According to r2SCAN, a neutral vacant Zr site (site 1 of 2) in Zr2O in P312 (cell size N_atoms = 36) has an average outward displacement of the defect's nearest neighbors of 0.103 angstrom and a maximum host-atom displacement Δr_max of 0.162 angstrom.
At the HSE06 level, AcCuOS in P4/nmm shows an a of 4.086 angstrom, a unit-cell parameter c of 8.713 angstrom, a calculated density of 7.730 g cm⁻³, a mean nearest-neighbour distance of 2.436 angstrom and a mean bond length at the S site for 4-fold coordination of 2.437 angstrom.
According to HSEsol, Ti2MoC3 in Pnma has a theoretical band gap of 0.00 eV.
At the SevenNet-l3i5 (machine-learned potential) level, a neutral vacant Te site (site 7 of 7) in CdHg6Te7 in Cm (42-atom simulation cell, with respect to the elemental phases) (remark: doubtful) shows an energy of formation of 1.23 eV.
According to HSE06, the (100) surface of SrMnGe in P4/nmm (7.9 Å film) has a near-Fermi-level density of states (DOS, window half-width ≈ 0.2 eV) of 0.225 states/eV per atom, a spin polarisation in the vicinity of the Fermi level of 44.23 % and a maximum local spin moment of 3.501 Bohr magnetons.
According to PBEsol, a (100) slab of HfTa2Al2 (roughly 11 angstroms thick, using the ordered phase's crystallographic axes, outermost aluminum atoms replaced by indium) has a WF of 4.37 eV.
According to r2SCAN, a neutral vacant Cu site (next to 8 Cu and 4 Pt) in FePtCu2 in P4mm (cell size N_atoms = 32) has a near-Fermi-level density of states (DOS, window half-width ≈ 0.4 eV) of 0.540 states/eV per atom, a spin polarisation in the vicinity of the Fermi level of -42.99 %, a net spin magnetic moment per cell of 26.91 Bohr magnetons and a maximum local spin moment of 3.230 Bohr magnetons.
At the MACE-MPA-0 (machine-learned potential) level, a neutral Ru interstitial in Nb2Ru3Sn2 in R3m (28-atom cell, from the pure elements) shows an energy of formation of 0.33 eV.